Calculated properties

calcium magnesium silicide [No. 62] by DFT-r2SCAN → r2SCAN Boltzmann-transport lattice thermal conductivity κ_l along the best-conducting direction at 300 K 5.89 W m⁻¹ K⁻¹, thermal-conductivity-weighted median phonon mean free path at 300 K from r2SCAN BTE calculations 23.5 nm, average lattice thermal conductivity κ_L at 300 K without isotope scattering (Boltzmann transport equation, r2SCAN) 5.80 W m⁻¹ K⁻¹, four-phonon scattering fraction for heat-carrying modes at 300 K from the Boltzmann transport equation with r2SCAN 7 %
Al3N2O3Sc [No. 186], temperature: 300, grain: 20 by DFT-r2SCAN → r2SCAN Boltzmann-transport lattice thermal conductivity κ_l along the best-conducting direction at 300 K 28.28 W m⁻¹ K⁻¹, average lattice thermal conductivity κ_L at 300 K without isotope scattering (Boltzmann transport equation, r2SCAN) 25.31 W m⁻¹ K⁻¹, four-phonon scattering fraction for heat-carrying modes at 300 K from the Boltzmann transport equation with r2SCAN 3 %, thermal-conductivity-weighted median phonon mean free path at 300 K from r2SCAN BTE calculations 68.2 nm
PtSSi [No. 29], temperature: 300 by DFT-r2SCAN → r2SCAN Boltzmann-transport lattice thermal conductivity κ_l along the best-conducting direction at 300 K 40.30 W m⁻¹ K⁻¹, average lattice thermal conductivity κ_L at 300 K without isotope scattering (Boltzmann transport equation, r2SCAN) 35.68 W m⁻¹ K⁻¹, four-phonon scattering fraction for heat-carrying modes at 300 K from the Boltzmann transport equation with r2SCAN 4 %, thermal-conductivity-weighted median phonon mean free path at 300 K from r2SCAN BTE calculations 200.0 nm
cubic dicalcium silicide, temperature: 300 by DFT-r2SCAN → r2SCAN Boltzmann-transport lattice thermal conductivity κ_l along the best-conducting direction at 300 K 8.99 W m⁻¹ K⁻¹, average lattice thermal conductivity κ_L at 300 K without isotope scattering (Boltzmann transport equation, r2SCAN) 9.21 W m⁻¹ K⁻¹, four-phonon scattering fraction for heat-carrying modes at 300 K from the Boltzmann transport equation with r2SCAN 5 %, thermal-conductivity-weighted median phonon mean free path at 300 K from r2SCAN BTE calculations 38.6 nm
SrAl2Se4 [I422], temperature: 300 by DFT-r2SCAN → r2SCAN Boltzmann-transport lattice thermal conductivity κ_l along the best-conducting direction at 300 K 4.19 W m⁻¹ K⁻¹, average lattice thermal conductivity κ_L at 300 K without isotope scattering (Boltzmann transport equation, r2SCAN) 2.20 W m⁻¹ K⁻¹, four-phonon scattering fraction for heat-carrying modes at 300 K from the Boltzmann transport equation with r2SCAN 11 %, thermal-conductivity-weighted median phonon mean free path at 300 K from r2SCAN BTE calculations 11.6 nm
CaO4Rh2 [No. 59], temperature: 300, grain: 20 by DFT-r2SCAN → r2SCAN Boltzmann-transport lattice thermal conductivity κ_l along the best-conducting direction at 300 K 42.55 W m⁻¹ K⁻¹, average lattice thermal conductivity κ_L at 300 K without isotope scattering (Boltzmann transport equation, r2SCAN) 27.02 W m⁻¹ K⁻¹, four-phonon scattering fraction for heat-carrying modes at 300 K from the Boltzmann transport equation with r2SCAN 5 %, thermal-conductivity-weighted median phonon mean free path at 300 K from r2SCAN BTE calculations 51.6 nm
AlTaO4 [I41md], temperature: 300 by DFT-r2SCAN → r2SCAN Boltzmann-transport lattice thermal conductivity κ_l along the best-conducting direction at 300 K 11.14 W m⁻¹ K⁻¹, lowest principal lattice thermal conductivity at 300 K from the phonon Boltzmann equation with r2SCAN force constants 10.26 W m⁻¹ K⁻¹, r2SCAN Boltzmann-transport lattice thermal conductivity anisotropy (highest/lowest direction) at 300 K 1.09, average lattice thermal conductivity κ_L at 300 K without isotope scattering (Boltzmann transport equation, r2SCAN) 10.85 W m⁻¹ K⁻¹, average phonon linewidth-to-frequency ratio at 300 K from the Boltzmann transport equation with r2SCAN 1.9 %, ratio of coherence conductivity κ_c to total lattice thermal conductivity κ_L at 300 K (BTE with the r2SCAN functional) 4 %
hexagonal yttrium phosphate [No. 180], temperature: 300 by DFT-r2SCAN → r2SCAN Boltzmann-transport lattice thermal conductivity κ_l along the best-conducting direction at 300 K 4.79 W m⁻¹ K⁻¹, lattice thermal conductivity along the least conductive direction at 300 K (r2SCAN) 2.93 W m⁻¹ K⁻¹, lattice thermal conductivity anisotropy κ_max/κ_min at 300 K (r2SCAN) 1.6, average lattice thermal conductivity κ_L at 300 K without isotope scattering (Boltzmann transport equation, r2SCAN) 3.56 W m⁻¹ K⁻¹, mean relative phonon linewidth at 300 K (r2SCAN) 2.0 %, ratio of coherence conductivity κ_c to total lattice thermal conductivity κ_L at 300 K (BTE with the r2SCAN functional) 10 %
O7Pb2Sm2 [No. 227], temperature: 300 by DFT-r2SCAN → r2SCAN Boltzmann-transport lattice thermal conductivity κ_l along the best-conducting direction at 300 K 5.69 W m⁻¹ K⁻¹, average lattice thermal conductivity κ_L at 300 K without isotope scattering (Boltzmann transport equation, r2SCAN) 5.72 W m⁻¹ K⁻¹, four-phonon scattering fraction for heat-carrying modes at 300 K from the Boltzmann transport equation with r2SCAN 7 %, thermal-conductivity-weighted median phonon mean free path at 300 K from r2SCAN BTE calculations 67.3 nm, phononic thermal conductivity κ_ph parallel to the crystallographic a axis at 300 K from the BTE at the r2SCAN level 5.69 W m⁻¹ K⁻¹, b-axis lattice thermal conductivity at 300 K from the Boltzmann transport equation with r2SCAN 5.69 W m⁻¹ K⁻¹
SrBeF4 [P21/c], temperature: 300 by DFT-r2SCAN → r2SCAN Boltzmann-transport lattice thermal conductivity κ_l along the best-conducting direction at 300 K 1.91 W m⁻¹ K⁻¹, average lattice thermal conductivity κ_L at 300 K without isotope scattering (Boltzmann transport equation, r2SCAN) 1.70 W m⁻¹ K⁻¹, four-phonon scattering fraction for heat-carrying modes at 300 K from the Boltzmann transport equation with r2SCAN 16 %, thermal-conductivity-weighted median phonon mean free path at 300 K from r2SCAN BTE calculations 11.4 nm
half-Heusler LiMgSb [F-43m], temperature: 300, grain: 50 by DFT-r2SCAN → r2SCAN Boltzmann-transport lattice thermal conductivity κ_l along the best-conducting direction at 300 K 10.81 W m⁻¹ K⁻¹, lowest principal lattice thermal conductivity at 300 K from the phonon Boltzmann equation with r2SCAN force constants 10.81 W m⁻¹ K⁻¹, r2SCAN Boltzmann-transport lattice thermal conductivity anisotropy (highest/lowest direction) at 300 K 1.00, average lattice thermal conductivity κ_L at 300 K without isotope scattering (Boltzmann transport equation, r2SCAN) 10.97 W m⁻¹ K⁻¹, average phonon linewidth-to-frequency ratio at 300 K from the Boltzmann transport equation with r2SCAN 1.6 %, thermal-conductivity-weighted median phonon mean free path at 300 K from r2SCAN BTE calculations 128.3 nm
thorium germanate [No. 141], temperature: 300 by DFT-r2SCAN → r2SCAN Boltzmann-transport lattice thermal conductivity κ_l along the best-conducting direction at 300 K 12.19 W m⁻¹ K⁻¹, lowest principal lattice thermal conductivity at 300 K from the phonon Boltzmann equation with r2SCAN force constants 10.66 W m⁻¹ K⁻¹, r2SCAN Boltzmann-transport lattice thermal conductivity anisotropy (highest/lowest direction) at 300 K 1.14, average lattice thermal conductivity κ_L at 300 K without isotope scattering (Boltzmann transport equation, r2SCAN) 11.21 W m⁻¹ K⁻¹, average phonon linewidth-to-frequency ratio at 300 K from the Boltzmann transport equation with r2SCAN 1.3 %, ratio of coherence conductivity κ_c to total lattice thermal conductivity κ_L at 300 K (BTE with the r2SCAN functional) 3 %
Be2F4P2Sr3 [No. 139], temperature: 300 by DFT-r2SCAN → r2SCAN Boltzmann-transport lattice thermal conductivity κ_l along the best-conducting direction at 300 K 9.22 W m⁻¹ K⁻¹, lowest principal lattice thermal conductivity at 300 K from the phonon Boltzmann equation with r2SCAN force constants 3.34 W m⁻¹ K⁻¹, r2SCAN Boltzmann-transport lattice thermal conductivity anisotropy (highest/lowest direction) at 300 K 2.76, average lattice thermal conductivity κ_L at 300 K without isotope scattering (Boltzmann transport equation, r2SCAN) 7.28 W m⁻¹ K⁻¹, average phonon linewidth-to-frequency ratio at 300 K from the Boltzmann transport equation with r2SCAN 1.5 %, thermal-conductivity-weighted median phonon mean free path at 300 K from r2SCAN BTE calculations 13.3 nm
Mg4NO4Sc [No. 139], temperature: 300, grain: 20 by DFT-r2SCAN → r2SCAN Boltzmann-transport lattice thermal conductivity κ_l along the best-conducting direction at 300 K 25.98 W m⁻¹ K⁻¹, average lattice thermal conductivity κ_L at 300 K without isotope scattering (Boltzmann transport equation, r2SCAN) 26.31 W m⁻¹ K⁻¹, four-phonon scattering fraction for heat-carrying modes at 300 K from the Boltzmann transport equation with r2SCAN 9 %, thermal-conductivity-weighted median phonon mean free path at 300 K from r2SCAN BTE calculations 40.1 nm
half-Heusler NiSiTi, temperature: 300 by DFT-r2SCAN → r2SCAN Boltzmann-transport lattice thermal conductivity κ_l along the best-conducting direction at 300 K 38.05 W m⁻¹ K⁻¹, lowest principal lattice thermal conductivity at 300 K from the phonon Boltzmann equation with r2SCAN force constants 38.05 W m⁻¹ K⁻¹, r2SCAN Boltzmann-transport lattice thermal conductivity anisotropy (highest/lowest direction) at 300 K 1.00, average lattice thermal conductivity κ_L at 300 K without isotope scattering (Boltzmann transport equation, r2SCAN) 44.84 W m⁻¹ K⁻¹, average phonon linewidth-to-frequency ratio at 300 K from the Boltzmann transport equation with r2SCAN 0.3 %, ratio of coherence conductivity κ_c to total lattice thermal conductivity κ_L at 300 K (BTE with the r2SCAN functional) 0.0 %
CuO5RhZn3 [No. 156], temperature: 300 by DFT-r2SCAN → r2SCAN Boltzmann-transport lattice thermal conductivity κ_l along the best-conducting direction at 300 K 30.73 W m⁻¹ K⁻¹, average lattice thermal conductivity κ_L at 300 K without isotope scattering (Boltzmann transport equation, r2SCAN) 25.16 W m⁻¹ K⁻¹, four-phonon scattering fraction for heat-carrying modes at 300 K from the Boltzmann transport equation with r2SCAN 11 %, thermal-conductivity-weighted median phonon mean free path at 300 K from r2SCAN BTE calculations 63.2 nm, lattice thermal conductivity enhancement on isotopic purification at 300 K (r2SCAN) 5.2 %